Simulation summary

| Formula | Symmetry | Functional | Optical reflectivity R at 450 nm [%] | Optical reflectivity R at 550 nm [%] | Optical reflectivity R at 633 nm [%] | Optical reflectivity R at 650 nm [%] |
|---|---|---|---|---|---|---|
| rhombohedral SrZrBi2 | #166 | r²SCAN+rVV10 | 40 | 34 | 33 | 34 |
| CeReH9 | P63/mmc | r2SCAN meta-GGA | 12 | 12 | 11 | 11 |
| orthorhombic BaMg2Ag3 | #63 | r2SCAN meta-GGA | 66 | 68 | 72 | 73 |
| Ca2ZnIn | Fm-3m | r2SCAN meta-GGA | 61 | 50 | 54 | 55 |
| B20 RhSi | - | r2SCAN meta-GGA | 47 | 44 | 37 | 36 |
| cubic TiRuRhZn | #216 | r2SCAN meta-GGA | 57 | 50 | 51 | 52 |
| orthorhombic SrIrGaAl3 | #51 | r2SCAN meta-GGA | 56 | 55 | 51 | 50 |
| tetragonal Sr2YPd3Sb4 | #115 | r²SCAN+rVV10 | 41 | 35 | 34 | 34 |